DFT results

Task: estimate the r²SCAN+rVV10 with HSE06 band edges result for the ZrSiS/HfS$_{2}$ monolayer junction (remark: this method failed a lab check: a barrier's change between two contacts, against spectra).
Answer: n-SBH 0.274 eV and p-SBH 1.779 eV